Calculated properties

4H-SiC in No. 186, titanium substitutional on silicon, 4H polytype, charge -1, spin 1/2, on the quasi-cubic site of Si, about C1 symmetry, nucleus: Si with 4 C at 1.84 to 1.90 Å, 3.18 Å from the atom with the most spin, the higher in isotropic coupling's size of 2 such / HSE (remark: not fully relaxed; sensitive to the k-mesh; rough, as it's sensitive to the k-mesh; the isotropic part lacks core polarization) / A_iso(²⁹Si) -38.5 MHz / b(²⁹Si) (A∥ = a + 2b) -1.47 MHz
Si, indium on a lattice site paired with gallium on a lattice site, charge -1, spin 1/2, about C3v symmetry, nucleus: Si with 4 Si at 2.35 to 2.36 Å, 3.65 Å from the atom with the most spin, mean of 3 alike / DD-PBE0 on HSE06 geometries (remark: the isotropic part lacks core polarization) / A_iso(²⁹Si) -23.2 MHz / b(²⁹Si) (A∥ = a + 2b) -3.89 MHz
β-Si3N4 in P63/m, Si on N's site next to interstitial O, charge 0, spin 1/2, on the N site with 3 Si at a mean 1.74 Å, about C1 symmetry, nucleus: Si with 1 O at 1.65 Å and 3 N at 1.70 to 1.81 Å, 2.64 Å from the atom with the most spin / DD-PBE0 on HSE06 geometries (remark: this charge is never the stable one; the isotropic part lacks core polarization) / A_iso(²⁹Si) 5.69 MHz / b(²⁹Si) (A∥ = a + 2b) -2.59 MHz
alpha-quartz SiO2 in No. 154, interstitial hydrogen atom paired with an arsenic substitutional on silicon, charge -1, spin 1/2, about C1 symmetry, nucleus: Si with 4 O at 1.58 to 1.63 Å, 2.94 Å from the atom with the most spin / DD-PBE0 on HSE06 geometries (remark: this charge is never the stable one; the isotropic part lacks core polarization) / A_iso(²⁹Si) -21.0 MHz / b(²⁹Si) (A∥ = a + 2b) -1.78 MHz